We ran non-spin-polarized r2SCAN+rVV10//rev-vdW-DF2 on cyclo[C(CHCH)CHCHCHCHCH]* → cyclo[C(CCH)CHCHCHCHCH]* + H* on Mo(110) (remark: the same calculation in rev-vdW-DF2 missed its lab check; these minima needn't be the lowest) and found that its ΔE‡_fwd relative to the local minimum adjoining the TS on the reactant side is 0.243 eV and its reverse E_a from the product-side minimum next to the TS is 1.222 eV. When the reaction CH2N* → HCN* + H* on Ru(0001) is calculated with non-spin-polarized r2SCAN+rVV10//rev-vdW-DF2 in VASP (remark: the same calculation in rev-vdW-DF2 missed its lab check; these minima needn't be the lowest), the ΔE‡_fwd relative to the local minimum adjoining the TS on the reactant side is 0.669 eV and the reverse E_a from the product-side minimum next to the TS is 0.715 eV.